Task: estimate the rev-vdW-DF2 result for B2 NiAl (space group Pm-3m) (remark: without LO-TO splitting).
Answer: highest phonon wavenumber at q = 0 (without LO–TO splitting) 291 cm^-1